Calculated properties

Formula & Space group & Case & Functional & Net magnetic moment [μB/atom] & lab value \\
\hline
tetragonal BaCrNiAs$_2$ & No. 119 & at a pressure of 8 GPa & optPBE-vdW & 0.39 & - \\
triclinic Co$_3$Pt$_6$Ni$_2$Pd & No. 2 & - & r2SCAN meta-GGA & 0.82 & - \\
Ba2MoCuN & P4/mmm & - & GGA-PBEsol & 0.29 & - \\
alpha-bismuth ferrite & - & (10-10) in-plane biaxial strain of +2% & MS-B86bl & 0.00 & BiFeO3 (perovskite): saturation moment per atom = 0.01 μB (in a saturating field, 5 K, weak ferromagnetism of canted antiferromagnet, epitaxial film, SQUID magnetometry) \\